Relaxed structures from a DFT study of interstitial O near the interface of Al2O3 on Ga-terminated GaAs(001)

They can include metastable forms and reference structures, such as a clean host or a free molecule. Learned potentials proposed many of the starting structures, and made any amorphous part.

A periodic cell (Al56As48Ga56H2O96, charge -2), relaxed in r2SCAN:
258
Lattice="11.3358 0 0 0 11.3358 0 -0.0466 0.1965 31.2178" pbc="T T T"
Ga 8.025 2.96 0.117
Ga 8.673 8.734 0.171
Ga 5.808 5.641 0.344
Ga 2.677 8.923 0.318
Ga 0.179 11.327 0.314
Ga 2.884 3.115 0.87
As 9.806 4.348 1.412
As 1.295 7.207 1.467
As 7 7.439 1.508
As 4.256 10.327 1.551
As 9.916 10.136 1.718
As 1.363 1.523 1.852
As 7.026 1.626 1.901
As 4.415 4.515 2.005
Ga 8.436 5.843 2.861
Ga 11.218 3.067 3.003
Ga 2.716 5.923 3.045
Ga 11.327 8.602 3.022
Ga 5.518 8.808 2.952
Ga 2.845 0.105 3.15
Ga 8.458 0.116 3.163
Ga 5.705 3.031 3.375
As 9.845 7.211 4.423
As 9.856 1.63 4.504
As 1.347 4.426 4.472
As 4.182 7.328 4.457
As 1.356 10.05 4.513
As 6.994 10.049 4.523
As 4.192 1.566 4.616
As 7.149 4.53 4.571
Ga 11.279 0.165 5.881
Ga 2.749 3.013 5.936
Ga 11.266 5.832 5.881
Ga 5.598 5.893 5.879
Ga 8.444 8.619 5.882
Ga 2.781 8.677 5.928
Ga 5.632 0.155 5.973
Ga 8.485 3.033 5.956
As 4.205 4.439 7.321
As 1.355 7.244 7.334
As 9.866 10.065 7.305
As 1.346 1.561 7.355
As 7.052 1.601 7.362
As 9.896 4.421 7.378
As 7.02 7.245 7.36
As 4.198 10.07 7.377
Ga 8.469 0.146 8.731
Ga 2.787 5.837 8.737
Ga 11.28 8.665 8.75
Ga 2.772 0.143 8.773
Ga 5.603 3.006 8.753
Ga 11.275 2.971 8.774
Ga 8.434 5.808 8.764
Ga 5.613 8.658 8.781
As 1.381 4.396 10.142
As 9.864 1.533 10.204
As 4.205 1.56 10.176
As 7.026 4.388 10.214
As 4.184 7.246 10.203
As 9.851 7.241 10.17
As 1.365 10.055 10.222
As 7.059 10.08 10.165
Ga 11.3 5.813 11.532
Ga 5.643 0.137 11.579
Ga 11.29 0.14 11.644
Ga 8.412 2.911 11.622
Ga 2.757 2.965 11.557
Ga 5.61 5.835 11.607
Ga 8.442 8.654 11.596
Ga 2.778 8.637 11.671
As 9.911 4.352 12.92
As 1.387 1.575 13.047
As 4.156 4.382 12.95
As 1.331 7.162 13.046
As 6.997 7.293 13.036
As 4.265 10.08 13.036
As 7.001 1.494 13.101
As 9.883 10.014 13.052
Ga 8.495 5.793 14.233
Ga 2.887 0.194 14.432
Ga 5.493 2.977 14.399
Ga 11.287 3.013 14.442
Ga 2.779 5.731 14.439
Ga 11.308 8.615 14.498
Ga 8.437 11.344 14.499
Ga 5.554 8.642 14.582
As 7.005 4.467 15.567
As 9.882 1.513 15.808
As 9.843 7.058 15.829
As 1.59 9.988 15.777
As 4.01 7.221 15.878
As 4.125 1.669 15.992
As 1.377 4.328 15.969
As 7.095 9.967 16.09
Ga 8.222 2.913 16.889
Ga 0.227 0.194 16.983
Ga 5.616 5.835 17.023
Ga 5.812 0.404 17.22
Ga 0.167 5.971 17.337
Ga 8.208 8.016 17.356
Ga 2.386 2.723 17.63
Ga 2.645 8.582 17.691
O 6.997 1.786 17.872
O 0.911 7.672 17.913
H 5.017 4.778 18.007
O 6.665 7.155 17.954
O 1.293 1.229 18.204
O 11.175 10.387 18.422
O 8.701 3.704 18.458
O 4.304 8.365 18.639
O 4.779 11.231 18.677
Al 11.108 8.683 18.831
O 11.257 5.069 18.934
O 9.434 7.972 18.869
O 2.831 3.877 19.035
O 2.327 9.965 19.23
Al 7.537 2.412 19.5
Al 5.806 7.587 19.55
Al 1.119 11.272 19.572
Al 10.03 3.854 19.681
Al 4.042 9.72 19.797
Al 5.196 0.775 20.109
O 6.379 3.75 20.087
Al 4.366 4.032 20.149
Al 1.381 4.736 20.163
O 4.895 6.013 20.241
O 6.911 0.736 20.298
O 9.139 2.268 20.281
O 1.873 6.584 20.315
O 0.34 3.147 20.357
O 7.33 6.867 20.404
O 6.081 9.285 20.377
Al 8.874 7.641 20.589
O -0.015 8.573 20.605
O 4.341 2.211 20.716
Al 7.23 5.158 20.829
O 10.894 11.242 20.764
O 9.043 4.878 20.865
O 1.847 0.873 21.015
Al 3.452 6.663 21.089
O 8.728 9.322 21.103
O 3.871 8.406 21.161
Al 7.319 10.459 21.178
O 4.273 10.991 21.169
Al 9.739 1.094 21.342
O 3.053 4.635 21.334
Al 0.56 7.046 21.447
Al 10.388 9.772 21.6
Al 0.898 2.202 21.696
O 0.3 5.258 21.668
Al 3.381 1.148 21.836
O 9.887 7.093 22.05
O 8.563 0.195 22.194
Al 5.01 9.221 22.297
Al 9.982 5.211 22.41
O 6.766 5.169 22.543
O 10.761 1.805 22.61
O 6.459 10.287 22.809
O 2.144 2.733 22.859
O 3.522 6.533 22.96
O 6.04 7.823 23.036
Al 2.944 4.502 23.129
O 1.039 7.621 23.066
O 6.673 2.076 23.24
O 9.023 3.794 23.296
O 10.756 9.647 23.319
Al 5.382 6.136 23.357
O 3.985 0.787 23.452
Al 7.239 3.753 23.536
O 4.628 4.348 23.62
O 3.717 9.342 23.625
Al 7.657 0.276 23.733
Al 10.633 7.554 23.86
Al 2.613 7.862 23.91
Al 9.836 2.4 24.004
O 10.608 5.763 24.037
Al 7.149 8.776 24.116
O 1.501 0.62 24.272
Al 5.349 1.546 24.253
O 8.255 10.12 24.535
Al 0.393 10.604 24.47
Al 3.072 10.84 24.468
Al 1.54 2.578 24.644
O 2.004 4.428 24.668
O 8.77 7.752 24.674
O 8.76 1.315 24.802
O 11.14 3.024 24.967
O 1.76 9.592 25.02
O 5.292 6.247 25.099
O 6.414 0.411 25.161
O 6.846 4.179 25.177
Al 5.051 4.383 25.409
Al 10.848 4.747 25.423
O 4.699 2.567 25.487
Al 9.478 9.332 25.513
O 2.304 7.111 25.589
O 11.002 8.108 25.592
O 6.105 8.9 25.63
O 10.627 10.709 25.818
O 3.978 11.33 25.936
O 9.35 5.084 26.334
Al 1.305 8.408 26.294
Al 7.787 1.053 26.389
O 2.022 2.231 26.369
Al 2.223 5.417 26.359
Al 5.855 7.278 26.372
Al 5.636 10.466 26.393
Al 8.944 7.039 26.524
Al 3.708 1.676 26.582
O 3.802 4.705 26.6
Al 7.579 4.51 26.826
O 0.516 5.134 26.799
O 7.33 6.478 26.825
O 7.858 2.67 27.013
O 8.871 8.863 27.091
Al 10.55 11.03 27.546
O 4.644 7.188 27.639
O 6.711 11.391 27.554
O 9.077 0.593 27.715
Al 0.811 2.264 27.736
O 5.99 4.53 27.759
O 2.069 8.989 27.793
O 4.789 9.792 27.87
O 0.696 0.517 28.023
O 10.614 3.08 27.958
O 9.88 6.858 28.038
Al 10.251 5.084 28.127
O 4.308 1.606 28.207
Al 4.392 5.465 28.185
Al 8.968 2.548 28.408
O 2.577 5.634 28.4
Al 3.716 8.471 28.421
O 11.001 9.646 28.516
O 8.489 4.355 28.679
Al 9.628 8.504 28.786
Al 4.753 11.241 28.831
O 1.837 2.907 29.024
Al 1.395 10.307 28.969
Al 7.723 11.413 29.181
O 2.966 11.275 29.32
Al 6.64 4.469 29.434
Al 3.045 1.718 29.476
Al 1.637 4.706 29.54
O 11.283 5.261 29.614
O 8.416 9.784 29.682
O 5.141 5.506 29.841
O 8.504 1.663 29.888
O 6.034 11.443 30.024
O 3.505 8.456 30.103
O 6.335 2.916 30.246
H 10.891 0.985 30.34
O 9.808 7.75 30.509
O 1.171 10.132 30.756
O 3.808 2.075 30.976
O 7.382 5.026 31.016
Ga 5.586 1.498 31.209
O 2.057 4.635 31.177
Ga 10.83 6.266 31.174

A periodic cell (Al56As48Ga56H2O96, charge -2), relaxed in r2SCAN:
258
Lattice="11.3358 0 0 0 11.3358 0 -0.0466 0.1965 31.2178" pbc="T T T"
O 1.881 4.209 0.155
Ga 8.668 8.712 0.172
Ga 5.89 5.555 0.288
Ga 2.55 8.812 0.27
Ga 0.174 11.327 0.337
Ga 5.23 0.476 0.484
Ga 2.881 2.97 0.967
As 9.7 4.253 1.429
As 1.237 7.139 1.478
As 7.037 7.361 1.5
As 4.062 10.086 1.731
As 9.911 10.115 1.721
As 6.927 1.526 1.856
As 4.415 4.497 1.935
As 1.32 1.454 1.957
Ga 8.488 5.79 2.882
Ga 11.207 3.13 3.001
Ga 2.726 5.885 3.021
Ga 11.306 8.57 3.033
Ga 5.606 8.686 3.014
Ga 8.478 0.136 3.149
Ga 2.77 0.093 3.291
Ga 5.693 3.026 3.331
As 9.871 1.631 4.507
As 1.377 4.412 4.491
As 9.843 7.189 4.454
As 4.183 7.272 4.474
As 7.023 10.047 4.52
As 4.212 1.559 4.632
As 7.146 4.488 4.569
As 1.322 9.978 4.58
Ga 11.256 0.149 5.901
Ga 5.607 5.841 5.892
Ga 11.281 5.811 5.892
Ga 8.454 8.605 5.898
Ga 5.64 0.13 5.981
Ga 2.76 2.999 5.957
Ga 8.479 2.999 5.962
Ga 2.79 8.625 5.96
As 4.213 4.413 7.348
As 9.861 10.048 7.331
As 1.348 1.54 7.359
As 7.054 1.573 7.377
As 9.895 4.397 7.375
As 1.359 7.21 7.364
As 7.021 7.222 7.359
As 4.202 10.046 7.382
Ga 2.774 0.124 8.777
Ga 8.467 0.127 8.752
Ga 5.61 2.98 8.769
Ga 11.275 2.953 8.776
Ga 2.792 5.808 8.761
Ga 8.441 5.789 8.764
Ga 5.618 8.633 8.785
Ga 11.285 8.647 8.764
As 4.205 1.538 10.184
As 9.867 1.518 10.211
As 1.379 4.371 10.152
As 7.033 4.373 10.218
As 4.188 7.229 10.211
As 9.852 7.222 10.175
As 1.37 10.04 10.23
As 7.056 10.057 10.174
Ga 11.303 5.797 11.536
Ga 5.643 0.117 11.586
Ga 11.293 0.126 11.649
Ga 2.759 2.944 11.564
Ga 8.416 2.897 11.626
Ga 5.616 5.819 11.611
Ga 8.443 8.635 11.602
Ga 2.782 8.623 11.677
As 9.912 4.339 12.922
As 4.157 4.368 12.949
As 1.333 7.149 13.047
As 6.996 7.28 13.041
As 4.267 10.064 13.044
As 7.001 1.48 13.101
As 1.389 1.56 13.051
As 9.883 10.001 13.052
Ga 8.497 5.782 14.232
Ga 2.891 0.185 14.435
Ga 5.494 2.964 14.398
Ga 11.288 3.003 14.439
Ga 2.783 5.72 14.438
Ga 11.312 8.606 14.495
Ga 8.436 11.331 14.498
Ga 5.553 8.626 14.592
As 7.005 4.457 15.562
As 9.882 1.504 15.799
As 9.841 7.055 15.82
As 1.593 9.98 15.775
As 4.006 7.206 15.886
As 4.126 1.663 15.992
As 1.374 4.323 15.96
As 7.092 9.962 16.092
Ga 8.225 2.904 16.879
Ga 0.228 0.193 16.971
Ga 5.616 5.818 17.024
Ga 5.812 0.402 17.225
Ga 0.167 5.976 17.319
Ga 8.206 8.011 17.346
Ga 2.383 2.724 17.621
Ga 2.647 8.588 17.694
O 7.001 1.782 17.866
O 6.662 7.148 17.944
O 0.91 7.674 17.903
H 5.017 4.741 17.991
O 1.294 1.229 18.19
O 8.704 3.703 18.443
O 11.173 10.391 18.413
O 4.313 8.39 18.632
O 4.778 11.237 18.682
Al 11.103 8.687 18.813
O 11.254 5.076 18.915
O 9.43 7.977 18.857
O 2.823 3.885 19.023
O 2.324 9.965 19.224
Al 7.536 2.418 19.492
Al 5.802 7.6 19.536
Al 1.12 11.276 19.561
Al 10.024 3.868 19.669
Al 4.036 9.732 19.804
Al 5.191 0.782 20.115
O 6.38 3.761 20.065
Al 4.383 4.038 20.112
Al 1.377 4.744 20.134
O 4.906 6.025 20.194
O 6.908 0.747 20.296
O 9.136 2.285 20.28
O 0.341 3.154 20.335
O 1.893 6.578 20.3
O 7.324 6.893 20.396
O 6.073 9.296 20.396
Al 8.871 7.656 20.579
O -0.013 8.579 20.584
O 4.343 2.226 20.702
O 9.031 4.904 20.84
Al 7.213 5.182 20.81
O 10.892 11.255 20.753
O 1.852 0.873 20.994
Al 3.476 6.652 21.08
O 8.732 9.342 21.086
O 3.872 8.404 21.159
Al 7.322 10.477 21.183
O 4.263 11.008 21.176
Al 9.736 1.105 21.336
O 3.102 4.643 21.32
Al 0.572 7.054 21.417
O 0.289 5.272 21.63
Al 10.394 9.779 21.583
Al 0.899 2.201 21.665
Al 3.376 1.183 21.844
O 9.881 7.112 22.038
O 8.557 0.215 22.193
Al 5.032 9.218 22.285
Al 9.977 5.229 22.386
O 6.733 5.177 22.515
O 10.766 1.822 22.596
O 2.181 2.705 22.812
O 6.464 10.297 22.813
O 3.55 6.533 22.95
O 1.046 7.645 23.027
Al 3.017 4.465 23.095
O 6.043 7.825 23.063
O 6.661 2.085 23.25
O 9.013 3.812 23.262
O 10.756 9.663 23.304
Al 5.386 6.126 23.415
O 3.997 0.83 23.464
Al 7.219 3.771 23.51
O 3.725 9.371 23.601
Al 7.644 0.298 23.734
O 4.649 4.351 23.716
Al 10.634 7.575 23.836
Al 2.629 7.893 23.843
Al 9.82 2.419 23.981
O 10.619 5.78 24.01
Al 7.149 8.792 24.129
O 1.494 0.644 24.247
Al 5.342 1.604 24.294
O 8.25 10.145 24.54
Al 0.392 10.624 24.455
Al 3.081 10.864 24.451
Al 1.519 2.552 24.609
O 1.975 4.42 24.551
O 8.782 7.779 24.667
O 8.755 1.333 24.79
O 11.131 3.043 24.939
O 1.766 9.627 24.998
O 6.89 4.231 25.141
O 6.412 0.435 25.188
O 5.295 6.269 25.153
Al 10.846 4.764 25.398
O 2.298 7.145 25.499
Al 9.485 9.36 25.5
O 4.726 2.605 25.568
Al 5.109 4.426 25.61
O 11.012 8.126 25.571
O 6.112 8.928 25.645
O 10.637 10.729 25.808
O 3.967 11.359 25.926
Al 2.183 5.422 26.059
O 9.382 5.13 26.313
Al 1.317 8.431 26.261
Al 7.774 1.076 26.39
O 2 2.26 26.35
Al 5.865 7.311 26.411
Al 5.615 10.489 26.393
Al 8.981 7.079 26.519
Al 3.68 1.697 26.596
O 3.667 4.783 26.632
O 0.572 5.171 26.737
Al 7.627 4.557 26.761
O 7.367 6.533 26.836
O 7.869 2.704 26.968
O 8.901 8.894 27.09
O 5.918 4.595 27.537
Al 10.536 11.047 27.54
O 4.59 7.232 27.614
O 6.647 11.44 27.612
O 9.055 0.605 27.685
Al 0.828 2.288 27.766
O 2.055 9.009 27.773
O 4.772 9.819 27.857
O 0.682 0.539 28.018
O 10.614 3.109 27.963
O 9.928 6.882 28.027
Al 10.271 5.106 28.127
O 4.283 1.621 28.206
Al 4.322 5.533 28.215
Al 8.945 2.564 28.382
Al 3.699 8.513 28.421
O 10.995 9.68 28.532
O 8.463 4.412 28.591
O 2.685 5.621 28.809
Al 9.646 8.515 28.793
Al 4.797 11.29 28.799
Al 1.398 10.348 28.954
O 1.854 2.872 29.081
Al 7.661 11.396 29.215
Al 6.644 4.474 29.267
O 2.982 11.275 29.324
Al 3.103 1.718 29.536
O 11.266 5.236 29.636
Al 1.623 4.64 29.704
O 5.353 5.67 29.724
O 8.405 9.781 29.691
O 6.189 2.877 29.783
O 8.459 1.629 29.855
O 3.511 8.49 30.107
O 5.98 11.336 30.116
H 10.902 1.024 30.384
O 9.786 7.722 30.51
O 1.153 10.14 30.745
O 7.363 4.77 31.011
O 3.819 1.899 31.106
Ga 7.483 2.838 31.07
Ga 10.73 6.175 31.21

A periodic cell (Al56As48Ga56H2O96, charge -2), relaxed in r2SCAN:
258
Lattice="11.3358 0 0 0 11.3358 0 -0.0466 0.1965 31.2178" pbc="T T T"
Ga 8.657 8.679 0.145
Ga 2.576 8.772 0.236
Ga 5.739 5.511 0.324
Ga 0.208 11.301 0.293
Ga 5.249 0.468 0.454
Ga 2.933 3.038 0.866
As 9.707 4.233 1.363
As 1.233 7.131 1.475
As 6.984 7.345 1.452
As 4.059 10.091 1.697
As 9.908 10.114 1.672
As 6.913 1.533 1.834
As 1.363 1.5 1.856
As 4.38 4.484 2.039
Ga 8.433 5.77 2.824
Ga 11.199 3.078 2.962
Ga 11.287 8.578 3.005
Ga 5.6 8.69 2.989
Ga 8.463 0.124 3.109
Ga 2.684 5.892 3.057
Ga 2.768 0.124 3.238
Ga 5.702 2.997 3.36
As 9.82 7.17 4.403
As 9.859 1.613 4.477
As 1.328 4.396 4.477
As 4.171 7.287 4.464
As 1.316 9.999 4.533
As 7.015 10.042 4.5
As 4.201 1.542 4.632
As 7.148 4.487 4.561
Ga 11.251 0.143 5.882
Ga 2.737 2.993 5.941
Ga 8.488 2.998 5.947
Ga 5.596 5.847 5.877
Ga 11.25 5.811 5.877
Ga 2.777 8.648 5.938
Ga 8.443 8.59 5.869
Ga 5.635 0.118 5.977
As 1.334 1.535 7.35
As 4.198 4.412 7.324
As 1.346 7.217 7.333
As 7.013 7.22 7.347
As 9.852 10.038 7.305
As 7.053 1.573 7.358
As 9.887 4.396 7.373
As 4.194 10.045 7.378
Ga 8.463 0.123 8.737
Ga 2.781 5.815 8.741
Ga 11.276 8.646 8.75
Ga 2.767 0.125 8.773
Ga 5.603 2.981 8.752
Ga 11.27 2.953 8.774
Ga 8.43 5.789 8.76
Ga 5.611 8.631 8.78
As 1.375 4.376 10.142
As 4.201 1.542 10.173
As 9.86 1.515 10.202
As 7.022 4.371 10.209
As 4.178 7.227 10.202
As 9.846 7.222 10.166
As 1.361 10.039 10.22
As 7.052 10.058 10.165
Ga 11.298 5.8 11.534
Ga 5.639 0.121 11.581
Ga 11.289 0.127 11.647
Ga 2.757 2.95 11.559
Ga 8.411 2.897 11.622
Ga 5.608 5.82 11.608
Ga 8.44 8.637 11.598
Ga 2.775 8.624 11.673
As 9.91 4.34 12.92
As 4.153 4.37 12.949
As 1.387 1.563 13.047
As 1.328 7.152 13.047
As 6.994 7.281 13.035
As 4.261 10.069 13.036
As 6.998 1.482 13.099
As 9.88 10.001 13.052
Ga 8.495 5.784 14.234
Ga 2.889 0.188 14.438
Ga 5.492 2.968 14.401
Ga 11.29 3.006 14.444
Ga 2.783 5.725 14.442
Ga 11.309 8.608 14.503
Ga 8.436 11.334 14.502
Ga 5.551 8.632 14.586
As 7.003 4.462 15.566
As 9.884 1.507 15.804
As 9.839 7.054 15.829
As 1.591 9.985 15.782
As 4.004 7.22 15.882
As 4.124 1.668 15.995
As 1.377 4.327 15.969
As 7.089 9.965 16.091
Ga 8.227 2.911 16.885
Ga 0.232 0.198 16.987
Ga 5.611 5.832 17.024
Ga 5.813 0.408 17.23
Ga 0.168 5.976 17.337
Ga 8.202 8.014 17.358
Ga 2.384 2.731 17.645
Ga 2.637 8.598 17.716
O 7.005 1.786 17.866
O 0.905 7.679 17.914
H 5.008 4.768 17.993
O 6.657 7.154 17.951
O 1.295 1.235 18.208
O 8.709 3.705 18.448
O 11.179 10.393 18.422
O 4.301 8.38 18.638
O 4.773 11.253 18.683
Al 11.101 8.691 18.831
O 11.263 5.068 18.927
O 9.428 7.979 18.865
O 2.829 3.886 19.049
O 2.332 9.974 19.24
Al 7.535 2.416 19.498
Al 5.797 7.599 19.55
Al 1.119 11.281 19.585
Al 10.029 3.863 19.68
Al 4.055 9.731 19.809
Al 5.189 0.791 20.121
O 6.377 3.757 20.074
Al 4.365 4.044 20.164
Al 1.38 4.747 20.169
O 4.89 6.015 20.23
O 6.905 0.752 20.296
O 9.137 2.282 20.283
O 1.886 6.594 20.318
O 0.34 3.154 20.364
O 7.318 6.886 20.402
O 6.081 9.305 20.355
Al 8.866 7.652 20.587
O -0.012 8.588 20.6
O 4.338 2.227 20.732
O 9.033 4.901 20.844
Al 7.217 5.174 20.816
O 10.89 11.254 20.76
O 1.847 0.884 21.026
Al 3.46 6.661 21.11
O 8.725 9.336 21.097
O 3.89 8.407 21.168
Al 7.312 10.472 21.179
O 4.267 11.006 21.177
Al 9.737 1.106 21.346
O 3.063 4.648 21.36
Al 0.565 7.062 21.441
O 0.293 5.275 21.645
Al 10.385 9.783 21.597
Al 0.897 2.213 21.709
Al 3.379 1.163 21.856
O 9.886 7.108 22.034
O 8.553 0.209 22.191
Al 5.006 9.219 22.326
Al 9.979 5.224 22.392
O 6.738 5.167 22.523
O 10.76 1.807 22.617
O 6.451 10.292 22.807
O 2.148 2.738 22.876
O 3.525 6.545 22.984
O 1.041 7.638 23.059
O 6.039 7.823 23.054
O 6.659 2.07 23.244
Al 2.953 4.509 23.163
O 9.022 3.799 23.256
O 10.761 9.663 23.314
Al 5.38 6.132 23.399
O 3.989 0.8 23.469
Al 7.235 3.752 23.501
O 3.713 9.355 23.643
Al 7.654 0.297 23.74
O 4.625 4.365 23.686
Al 10.625 7.571 23.845
Al 2.602 7.874 23.929
Al 9.82 2.413 24.003
O 10.629 5.775 24.006
Al 7.159 8.785 24.115
O 1.504 0.628 24.28
Al 5.346 1.559 24.284
O 8.253 10.138 24.519
Al 0.395 10.615 24.471
Al 3.067 10.857 24.484
O 8.796 7.783 24.63
Al 1.522 2.575 24.664
O 1.952 4.449 24.669
O 8.743 1.336 24.802
O 11.127 3.022 24.964
O 1.755 9.594 25.028
O 6.894 4.202 25.135
O 5.317 6.262 25.139
O 6.422 0.419 25.192
Al 10.906 4.757 25.384
O 4.731 2.583 25.528
Al 5.116 4.402 25.5
Al 9.474 9.365 25.498
O 2.282 7.114 25.606
O 10.996 8.102 25.59
O 6.118 8.926 25.634
O 10.633 10.722 25.814
O 3.963 11.368 25.95
O 9.407 5.135 26.265
Al 1.292 8.419 26.313
Al 7.768 1.108 26.42
O 1.984 2.256 26.397
Al 2.209 5.419 26.368
Al 5.902 7.302 26.396
Al 5.61 10.482 26.385
Al 9.045 7.064 26.487
Al 3.68 1.728 26.603
O 3.77 4.696 26.596
Al 7.661 4.587 26.744
O 0.525 5.068 26.824
O 7.414 6.543 26.784
O 7.937 2.736 26.988
O 8.899 8.865 27.075
Al 10.501 11.037 27.548
O 6.005 4.646 27.596
O 4.664 7.214 27.647
O 6.547 11.501 27.635
O 8.936 0.425 27.673
Al 0.741 2.297 27.796
O 2.076 9.012 27.8
O 4.785 9.817 27.87
O 0.646 0.54 28.02
O 9.999 6.884 27.998
O 10.516 3.078 28.069
Al 10.296 5.085 28.102
Al 4.38 5.487 28.143
O 4.316 1.7 28.213
O 2.576 5.652 28.407
Al 3.733 8.508 28.421
O 11.002 9.666 28.522
Al 8.737 2.686 28.588
O 8.516 4.584 28.605
Al 4.903 11.353 28.736
Al 9.655 8.491 28.764
Al 1.407 10.366 28.93
O 1.845 2.893 29.061
Al 7.76 11.38 29.214
Al 6.72 4.536 29.291
O 3.006 11.298 29.287
Al 3.1 1.724 29.505
O 6.906 2.814 29.507
Al 1.667 4.696 29.552
O -0.024 5.247 29.627
O 8.394 9.71 29.671
O 5.161 5.415 29.779
O 8.751 1.437 29.982
O 3.541 8.367 30.11
O 6.03 11.375 30.113
H 11.051 1.018 30.323
O 9.791 7.691 30.499
O 1.195 10.104 30.721
O 3.926 1.981 31.027
O 7.228 4.769 31.068
Ga 7.792 2.858 31.165
O 2.153 4.588 31.173
Ga 10.762 6.184 31.169
